Calculated properties

amorphous InGaZnO4 (cooled at 3 K/ps), In atom (with a share of the trapped electrons; neighbours O at 2.09, 2.18, 2.23 and 2.28 Å; nearest metal Zn at 2.81 Å; 1.86 Å from the defect) at an O vacancy (charge 0; the missing O was bonded to 2 In and 1 Zn; nearest metals Zn at 1.6 Å, In at 1.9 Å, In at 1.9 Å, Ga at 3.3 Å and Zn at 3.6 Å) | HSE06 ΔSCF on r2SCAN geometries (remark: not checked against measurements; a learned potential made the glass) | In 3d core-level shift (CLS) from the mean In binding energy in the pristine film: -0.08 eV